Simulation summary

Calculations on a Bi dopant on a Hg site (Bi_Hg) (site 2 of 2) in Hg₂SiS₄ (I-4) (substituted fraction x = 1/10) with HSE06 yield a calculated width of the largest electronic gap close to EF of 1.905 eV and a calculated HOMO-LUMO gap of 0.000 eV. With B3LYP, we obtain for Cd₂Hg₂SeTe₃ (Amm2) a calculated width of the largest electronic gap close to EF of 0.645 eV and a calculated HOMO-LUMO gap of 0.645 eV. Calculations on Ag substituting for V in TaVO5 (Pnma) (1 in 4) with r2SCAN+rVV10 (remark: doubtful) yield a calculated width of the largest electronic gap close to EF of 1.136 eV. With revM11, we obtain for GeSi₇ (P2/c) a calculated width of the largest electronic gap close to EF of 4.754 eV and a calculated HOMO-LUMO gap of 4.754 eV. Calculations on a Sn dopant on a Sb site (Sn_Sb) in SrBeSbH (P3m1) (substituted fraction x = 1/9) with DSH yield a calculated width of the largest electronic gap close to EF of 1.030 eV, a calculated HOMO-LUMO gap of 0.356 eV, a total spin magnetic moment of the cell of 1 Bohr magnetons and a largest local magnetic moment (spin contribution) of 0.192 Bohr magnetons. With HSE06+SOC, we obtain for Sn substituting for Rh in a sheet of RhSbS3 (1 in 8) (remark: doubtful: the cells may be in different spin or electronic states, so their differences needn't come from the stated change) a calculated width of the largest electronic gap close to EF of 0.419 eV and a calculated HOMO-LUMO gap of 0.419 eV. Calculations on Sc₅Al₃N₈ (P2/m) with r2SCAN yield a calculated width of the largest electronic gap close to EF of 0.804 eV and a calculated HOMO-LUMO gap of 0.804 eV. With HSE06, we obtain for In₆P₅As (Pm) a calculated width of the largest electronic gap close to EF of 1.200 eV and a calculated HOMO-LUMO gap of 1.200 eV. Experimentally, undoped CuAlTe2 (chalcopyrite, I-42d) has a band gap of 2.06 eV (300 K). With PBEsol, we obtain for In substituting for Al in CuAlTe2 (I-42d) (1 in 8) a calculated width of the largest electronic gap close to EF of 0.938 eV and a calculated HOMO-LUMO gap of 0.938 eV. Calculations on a P dopant on a S site (P_S) (site 3 of 6) in Sb₃AsS₆ (P2₁/m) (substituted fraction x = 1/24) with HSE06+D3(BJ) yield a calculated width of the largest electronic gap close to EF of 0.484 eV and a calculated HOMO-LUMO gap of 0.000 eV. With DD-RSH-CAM, we obtain for Ca₂VO₃ (C2/m) a calculated width of the largest electronic gap close to EF of 3.850 eV, a calculated HOMO-LUMO gap of 3.850 eV and a largest local magnetic moment (spin contribution) of 2.449 Bohr magnetons. With PBE0, we obtain for a N dopant on an O site (N_O) (site 5 of 7) in SrV₂P₄O₁₄ (P-1) (substituted fraction x = 1/28) (remark: doubtful) a calculated width of the largest electronic gap close to EF of 3.950 eV.